Simulation summary

## SrZrFe4 (F-43m), no spin
DFT (PBE) results
lattice parameter a: 7.129 angstrom
crystal density: 7.373 g/cm³
average nearest-neighbour interatomic distance: 2.640 angstrom

## Ge₂SeTe (R3̄m)
DFT (PBEsol) results
lattice parameter a: 4.053 angstrom
unit-cell parameter c: 19.78 angstrom
crystal density: 6.229 g/cm³
average nearest-neighbour interatomic distance: 2.832 angstrom